{"formula": "monoclinic BaRh₄S₈", "sg": "C2/m", "xc": "r²SCAN", "energy spacing of the two uppermost valence bands [eV]": 0.02}
{"formula": "La8CoPt2", "sg": "C2/m", "xc": "r²SCAN", "atomic volume [Å³ per atom]": 32}